DFT results

[RPBE on rescaled r²SCAN geometries] Cu (space group Fm-3m, #225), Mo_Cu-N_i pair, 108-atom host supercell (remark: not checked against measurements): binding energy (most stable structure identified, positive for attraction and negative for repulsion) = 1.409 eV